Computed values

compound; system; theory; remark; length of the C–H bond [Å]; length of the C–Al bond [Å]; z coordinate relative to the highest non-hydrogen atom of the slab without adsorbate [Å]
clean Cu(111); "C atom (in C2H6Al; bonded to 3 H and Al; one of 2 alike) of the adsorbed product of the step AlHMe2 → AlMe2* + H*, coverage 1.14 per nm²"; r2SCAN+rVV10; the product may have lower forms; 1.09; 1.97; 3.3